compound & system & theory & remark & Gibbs energy ΔG of transition state 6 (germanium–oxygen bond cleavage) at 25 °C referenced to the reactants at infinite separation [kJ/mol] \\
\hline
breaking of the germanium-oxygen (Ge-O) bond of the GeO2 model cluster Ge(OH)3-OGe(OH)3 by ethanedioic acid in water & with 3 extra explicit water molecules and 1 M etchant, via an associative route & r2SCAN-D4/SMD//B3LYP-D4 & this method missed its lab check; the vibrations don't confirm a saddle & 20.7 \\